{"compound": "beta-BaZn2P2", "method": "DFT (LDA)", "remark": "doubtful", "density of states within about 0.2 eV of the Fermi level [states/eV per atom]": 0.049}
{"compound": "SnGe2SiO8", "space_group": "#2", "system": "+2% biaxial strain in the (001) plane, other dimensions held", "method": "DFT-PBEsol", "mean distance to the nearest neighbour [Å]": 1.867, "shortest distance from O to its first shell of neighbours [Å]": 1.808, "longest distance from O to its first shell of neighbours [Å]": 2.096}